Computed values

* La3Au2Ag3(10-10) surface (P-62m, hexagonal), 12.9 Å thick film: DFT (PBEsol) (remark: doubtful) DOS near EF (about ±0.2 eV) 0.869 states/eV per atom
* Ga2Al3P5(100) surface (C2, monoclinic), 17.3 Å thick film: DFT-LDA calculated minimum direct band gap 1.004 eV
* Sc2CoPt3Si4 (P-4m2, tetragonal), As_Si (site 3 of 3), 1 out of 16: optPBE-vdW DOS near EF (about ±0.4 eV) 0.494 states/eV per atom
* enargite Cu3AsS4, Ni_Cu (site 1 of 2), 1 out of 12: PET-OMat-S (machine-learned potential) substitutional energy 0.17 eV
* Cd3SeTe2 (P-4m2, tetragonal), I_Te (site 2 of 3), 1 out of 8: rVV10 calculated occupied-unoccupied gap 0.000 eV
* Cd2Hg2STe3 (Cm), (010) surface, 6.7 Å film: PET-OMAD-S (machine-learned potential) surface formation energy 0.22 J m-2
* Ti12AgZn3 (P4/mmm), Ga substituting for Zn (site 1 of 2), 1 in 6: BEEF-vdW (remark: doubtful: it includes the strain energy of another functional's geometry) substitutional energy -0.96 eV
* Pt7Pd (Fm-3m, cubic), Au_Pt (next to 12 Pt), 1 out of 28: hybrid DFT (HSE06) substitutional energy 0.39 eV
* MgFeIr2(110) surface (Fm-3m, cubic), 8.5 Å thick film: DFT (PBEsol) surface formation energy 2.12 J m-2
* Hf7PdN8 (Cm, monoclinic), near pair: PET-OMat-S (machine-learned potential) energy change ΔE on forming the pair from isolated defects -0.368 eV
* K2NaH3Cl6 (C2/m, monoclinic): rSCAN calculated electronic band gap 6.01 eV
* HgZn4Te5(100) surface (Imm2, orthorhombic), 8.7 Å thick film: SG4 (remark: doubtful: it includes the strain energy of another functional's geometry) surface formation energy 0.25 J m-2